We ran r2SCAN+rVV10 on ZrS (P4/nmm) and found that its average DOS within approximately ±0.4 eV of the Fermi level is 0.569 states/eV per atom.
When neutral antisite Te on the Pb sublattice in CdPb₂Te₃ (Immm) (30-site supercell, all Δμ = 0 relative to the elemental phases) is calculated with BLYP (remark: doubtful: it includes the strain energy of another functional's geometry), the defect formation enthalpy ΔH_f is 1.8 eV.
When TlYSeTe (P6̄m2) is calculated with HSEsol, the calculated direct band gap is 2.438 eV and the m_h* (harmonic average over directions) is 0.241 m₀.
When CuZr₄Sc(101) (P4/mmm) (12.3 Å thick film) is calculated with HSE06 (remark: doubtful: it includes the strain energy of another functional's geometry), the γ_surf is 1.7 J/m².
We ran r²SCAN on the (110) surface of LaYAgCu (F-43m) (12.7 Å film) and found that its average DOS within approximately ±0.2 eV of the Fermi level is 0.850 states/eV per atom.
When Ag₃Pt(311) (Pm3̄m) (4.8 Å thick film) is calculated with HSE06, the calculated E_gap is 0.0 eV.
We ran GGA-PBEsol on the neutral Cl vacancy (site 2 of 3) in TaCl₄ (tantalum tetrachloride) (C2/m) (40-atom host supercell) (remark: doubtful: the moment doesn't fit the electron count, so bands are partly filled on this k-mesh) and found that its total spin moment per cell is 0.762 Bohr magnetons and its maximum spin magnetic moment on a single atom is 0.148 Bohr magnetons.
When InTi₃S₆ (R3̄) is calculated with GGA-PBEsol, the E_form is -1.3 eV atom⁻¹.